{"formula": "ZnMnHf2", "sg": "P4/mmm, tetragonal", "case": "(100) slab, MnZn-terminated, with 2 Hf beneath", "xc": "r²SCAN", "E_vac − EF [eV]": 3.93}
{"formula": "SrCu9Sn4", "sg": "I4/mcm", "case": "(101) surface, ending in half a plane of Sr over Cu", "xc": "r²SCAN", "E_vac − EF [eV]": 3.93}
{"formula": "Hg3Ho", "sg": "P63/mmc, hexagonal", "case": "(0001) slab, Hg3Ho-terminated, with Hg3Ho beneath", "xc": "r²SCAN", "E_vac − EF [eV]": 3.90}
{"formula": "ScPtSn", "sg": "P-62c", "case": "(11-22) surface, ending in half a plane of Pt over Pt and Sn", "xc": "r²SCAN", "E_vac − EF [eV]": 4.44}
{"formula": "AlTa4C3", "sg": "P63/mmc, hexagonal", "case": "(10-10) slab, terminated by Al (out of Ta4Al), with 4 Ta (out of Ta4Al) and 6 C beneath", "xc": "r²SCAN", "E_vac − EF [eV]": 4.05}
{"formula": "Rh5Ca2B4", "sg": "Fmmm, orthorhombic", "case": "(111) slab, terminated by a half layer of Rh, with Ca beneath", "xc": "r²SCAN", "E_vac − EF [eV]": 3.37}
{"formula": "SrCu2Ga5", "sg": "Immm", "case": "(011) surface, ending in Ga over Cu", "xc": "r²SCAN", "E_vac − EF [eV]": 4.55}
{"formula": "InBi", "sg": "P63mc", "case": "(10-10) surface, ending in InBi over InBi", "xc": "r2SCAN+rVV10", "E_vac − EF [eV]": 4.31}
{"formula": "PtCaGe2", "sg": "Cmcm, orthorhombic", "case": "(100) slab, PtCaGe2-terminated, with PtCaGe2 beneath", "xc": "r²SCAN", "E_vac − EF [eV]": 4.03}
{"formula": "Al2ZnPt2NiZr3", "sg": "Amm2, orthorhombic", "case": "(010) slab, terminated by a half layer of Al, with Pt beneath", "xc": "r²SCAN", "E_vac − EF [eV]": 4.50}
{"formula": "Sn2PtIrSr", "sg": "P4/nmm, tetragonal", "case": "(101) slab, terminated by a half layer of Sr, with PtSn beneath", "xc": "r²SCAN", "E_vac − EF [eV]": 3.12}
{"formula": "IrCa2O4", "sg": "Cmmm, orthorhombic", "case": "(010) slab, terminated by a half layer of IrO2, with O beneath", "xc": "r²SCAN", "E_vac − EF [eV]": 4.61}
{"formula": "low-temperature Al11Mn4", "case": "(100) slab, Al-terminated, with Al and 2 Al beneath", "xc": "r²SCAN", "E_vac − EF [eV]": 4.26}
{"formula": "Ga3Ba3Si", "sg": "Imm2, orthorhombic", "case": "(011) slab, Ba-terminated, with Ba, Ga and Ga beneath", "xc": "r²SCAN", "E_vac − EF [eV]": 2.30}
{"formula": "Au3LaSi", "sg": "I4mm, tetragonal", "case": "(101) slab, Au-terminated, with Si beneath", "xc": "r²SCAN", "E_vac − EF [eV]": 4.50}
{"formula": "spinel MgYb2S4", "case": "(100) slab, terminated by a half layer of Mg, with Yb2S4 beneath", "xc": "r²SCAN", "E_vac − EF [eV]": 5.67}